Computed values

tetragonal AuBa2Bi4Pt3 (space group P-4m2) / r2SCAN+rVV10 / hyperbolic spectral bandwidth Δ(ħω) 0.00 eV / average interband ε₂ between 800 and 2500 nm 30
tetragonal AuCuSn (space group I4/mmm) / r2SCAN / hyperbolic spectral bandwidth Δ(ħω) 0.00 eV / average interband ε₂ between 800 and 2500 nm 52
Sr2Pd3Au4 (space group Fmmm) / r2SCAN / hyperbolic spectral bandwidth Δ(ħω) 0.00 eV / average interband ε₂ between 800 and 2500 nm 27
orthorhombic AlPt6Sc5 (space group Immm) / r2SCAN / hyperbolic spectral bandwidth Δ(ħω) 0.00 eV / average interband ε₂ between 800 and 2500 nm 27
monoclinic In2Pt2Sr (space group C2/m) / r2SCAN / hyperbolic spectral bandwidth Δ(ħω) 0.00 eV / average interband ε₂ between 800 and 2500 nm 42
tetragonal AgGa4La2Pt3 (space group P-4m2) / r2SCAN / hyperbolic spectral bandwidth Δ(ħω) 0.00 eV / average interband ε₂ between 800 and 2500 nm 44
tetragonal Au2Ba3In (space group P4/mmm) / r2SCAN / hyperbolic spectral bandwidth Δ(ħω) 0.00 eV / average interband ε₂ between 800 and 2500 nm 28
orthorhombic Au2Ir2Sc5 (space group Cmce) / r2SCAN / hyperbolic spectral bandwidth Δ(ħω) 0.00 eV / average interband ε₂ between 800 and 2500 nm 39
orthorhombic CdRh2Sr2 (space group Immm) / r2SCAN / hyperbolic spectral bandwidth Δ(ħω) 0.00 eV / average interband ε₂ between 800 and 2500 nm 21
Ba2CaLaSe4 (space group P2/m) / r2SCAN+rVV10 / hyperbolic spectral bandwidth Δ(ħω) 0.00 eV / average interband ε₂ between 800 and 2500 nm 0.73
tetragonal CaHfPt (space group P4/nmm) / r2SCAN / hyperbolic spectral bandwidth Δ(ħω) 0.00 eV / average interband ε₂ between 800 and 2500 nm 15
Sr4AgGa3 (space group Pmm2) / r2SCAN / hyperbolic spectral bandwidth Δ(ħω) 0.00 eV / average interband ε₂ between 800 and 2500 nm 25
orthorhombic Ge4ScZr (space group Amm2) / r2SCAN / hyperbolic spectral bandwidth Δ(ħω) 0.00 eV / average interband ε₂ between 800 and 2500 nm 36
orthorhombic Ag3Mg2Zn (space group Cmmm) / r2SCAN / hyperbolic spectral bandwidth Δ(ħω) 0.00 eV / average interband ε₂ between 800 and 2500 nm 21
hexagonal MoN (space group P63/mmc) / r2SCAN / hyperbolic spectral bandwidth Δ(ħω) 0.00 eV / average interband ε₂ between 800 and 2500 nm 44
monoclinic As2Pd8S (space group C2/m) / r2SCAN / hyperbolic spectral bandwidth Δ(ħω) 0.00 eV / average interband ε₂ between 800 and 2500 nm 37
tetragonal MnNi9Zn2 (space group P4/mmm) / r2SCAN / hyperbolic spectral bandwidth Δ(ħω) 0.00 eV / average interband ε₂ between 800 and 2500 nm 41
tetragonal Ca2Cu4GaSn3 (space group P-4m2) / r2SCAN / hyperbolic spectral bandwidth Δ(ħω) 0.00 eV / average interband ε₂ between 800 and 2500 nm 25
tetragonal In8Li4Sr (space group I4/mmm) / r2SCAN / hyperbolic spectral bandwidth Δ(ħω) 0.00 eV / average interband ε₂ between 800 and 2500 nm 57
hcp Ti / r2SCAN / hyperbolic spectral bandwidth Δ(ħω) 0.00 eV / average interband ε₂ between 800 and 2500 nm 38
orthorhombic HfZn (space group Cmcm) / r2SCAN / hyperbolic spectral bandwidth Δ(ħω) 0.00 eV / average interband ε₂ between 800 and 2500 nm 26
Ca8Rh3Ag2 (space group Cmmm) / r2SCAN / hyperbolic spectral bandwidth Δ(ħω) 0.00 eV / average interband ε₂ between 800 and 2500 nm 37
monoclinic AgCaZn11 (space group C2/m) / r2SCAN / hyperbolic spectral bandwidth Δ(ħω) 0.00 eV / average interband ε₂ between 800 and 2500 nm 54
orthorhombic Ba3In11 (space group Immm) / r2SCAN / hyperbolic spectral bandwidth Δ(ħω) 0.00 eV / average interband ε₂ between 800 and 2500 nm 44
tetragonal AuBaPdSn2 (space group P4/nmm) / r2SCAN / hyperbolic spectral bandwidth Δ(ħω) 0.00 eV / average interband ε₂ between 800 and 2500 nm 32
tetragonal OP4Sc5 (space group I4) / r2SCAN / hyperbolic spectral bandwidth Δ(ħω) 0.00 eV / average interband ε₂ between 800 and 2500 nm 6.5
tetragonal As4AuPd3Sr2 (space group P-4m2) / r2SCAN / hyperbolic spectral bandwidth Δ(ħω) 0.00 eV / average interband ε₂ between 800 and 2500 nm 38
orthorhombic Eu2NaSe3 (space group Immm) / r2SCAN+rVV10 / hyperbolic spectral bandwidth Δ(ħω) 0.00 eV / average interband ε₂ between 800 and 2500 nm 1.0
orthorhombic Cu5Ga3La2 (space group Ibam) / r2SCAN / hyperbolic spectral bandwidth Δ(ħω) 0.00 eV / average interband ε₂ between 800 and 2500 nm 45
orthorhombic IrRuY2Zn (space group Imm2) / r2SCAN / hyperbolic spectral bandwidth Δ(ħω) 0.00 eV / average interband ε₂ between 800 and 2500 nm 33
rhombohedral C3OSc8Se4 (space group R-3m) / r2SCAN / hyperbolic spectral bandwidth Δ(ħω) 0.25 eV / average interband ε₂ between 800 and 2500 nm 1.1
Ta2Nb5Au (space group I4/mmm) / r2SCAN / hyperbolic spectral bandwidth Δ(ħω) 0.00 eV / average interband ε₂ between 800 and 2500 nm 67